Calculated properties

We ran r²SCAN on the P$_{\mathrm{Ge}}$ defect (next to 3 Ge and 1 Sn) in SnGe$_3$ (space group P6$_3$mc) (1 of 24 replaced) and found that its theoretical ε(lowest unoccupied) − ε(highest occupied) is 0.000 eV. We ran PW91 on the Te$_{\mathrm{As}}$ defect in SC16 GaAs (space group Pa$\bar{3}$) (x_Te = 12.5%) and found that its theoretical ε(lowest unoccupied) − ε(highest occupied) is 0.000 eV. When the Sb$_{\mathrm{Mg}}$ defect (6-fold site) in α-Mg$_3$Bi$_2$ (space group P$\bar{3}$m1) (1 of 18 replaced) is calculated with LDA, the theoretical ε(lowest unoccupied) − ε(highest occupied) is 0.000 eV. When Sb substituting for Ge in GeSi3 (space group P-4m2) (1 in 8) is calculated with GFN1-xTB (tight binding), the theoretical ε(lowest unoccupied) − ε(highest occupied) is 0.000 eV. When In$_6$NP$_2$As$_3$ (space group P3m1) is calculated with GGA-PBEsol, the theoretical ε(lowest unoccupied) − ε(highest occupied) is 0.000 eV. When the B$_{\mathrm{C}}$ defect in a sheet of C (x_B = 3.12%) is calculated with HSE03, the theoretical ε(lowest unoccupied) − ε(highest occupied) is 0.000 eV. We ran PBEsol0 on the N$_{\mathrm{O}}$ defect (site 3 of 4) in GeSi$_3$O$_8$ (space group P2/m) (1 of 32 replaced) and found that its theoretical ε(lowest unoccupied) − ε(highest occupied) is 3.678 eV, its M$_{tot}$ per cell is 1 Bohr magnetons and its maximum spin magnetic moment on a single atom is 0.610 Bohr magnetons. When P substituting for O (site 3 of 3) in brownmillerite Sr2In2O5 (space group Ima2) (5% P) is calculated with HSE06@PBE, the theoretical ε(lowest unoccupied) − ε(highest occupied) is 1.260 eV, the M$_{tot}$ per cell is 1 Bohr magnetons and the maximum spin magnetic moment on a single atom is 0.234 Bohr magnetons. When BiSb$_3$SeTe$_5$ (space group Cm) is calculated with r²SCAN+D4, the theoretical ε(lowest unoccupied) − ε(highest occupied) is 0.118 eV. When alpha-Ge is calculated with r²SCAN, the theoretical ε(lowest unoccupied) − ε(highest occupied) is 0.000 eV. When a neutral Te vacancy (site 1 of 6) in BiSb3Te6 (space group Cm) (30-atom cell) is calculated with LDA, the theoretical ε(lowest unoccupied) − ε(highest occupied) is 0.152 eV. When the neutral Ti$_{\mathrm{i}}$ defect in TiP$_2$S$_6$ (space group Fdd2) (cell size N$_{atoms}$ = 36) is calculated with HSE, the theoretical ε(lowest unoccupied) − ε(highest occupied) is 0.820 eV, the M$_{tot}$ per cell is 2 Bohr magnetons and the maximum spin magnetic moment on a single atom is 1.065 Bohr magnetons.